Computed values

Compound	Space group	Functional	Refractive index at long wavelengths	Electronic permittivity	Refractive index at 589 nm	Birefringence at long wavelengths	Birefringence at 589 nm	Abbe number
KTl2SbCl6	R3, rhombohedral	r²SCAN+rVV10 shifted to the HSE06 gap	1.96	3.83	2.03	0.043	0.047	19